{"compound": "wurtz-kesterite Cu₂ZnSiSe₄", "method": "HSE06 with spin-orbit coupling", "computed VBM–CBM gap [eV]": 1.94, "experimental value": "band gap = 2.22 eV (wurtz-kesterite, direct)"}
{"compound": "BiTi₆S₁₃Br", "space_group": "R3, no. 146", "method": "HSE06+D3", "computed VBM–CBM gap [eV]": 1.45}
{"compound": "RhCu₃H", "space_group": "P3m1, no. 156", "method": "DFT-r2SCAN", "computed VBM–CBM gap [eV]": 0.00}
{"compound": "Ba₃(BO₃)₂", "space_group": "R3̄c, no. 167", "method": "DFT-HSE06", "computed VBM–CBM gap [eV]": 6.02}
{"compound": "CuHg₂GaS₄", "space_group": "I4̄2m, no. 121", "method": "DFT-r2SCAN", "computed VBM–CBM gap [eV]": 0.25}
{"compound": "LiMgPO4", "space_group": "R3", "method": "DFT-HSE06", "computed VBM–CBM gap [eV]": 7.01}
{"compound": "Nb₁₁Pd₉Te₄", "space_group": "C2/m, no. 12", "method": "DFT-r2SCAN", "computed VBM–CBM gap [eV]": 0.00}
{"compound": "LaBO₃", "space_group": "P2₁/m, no. 11", "method": "DFT-r2SCAN", "computed VBM–CBM gap [eV]": 4.10}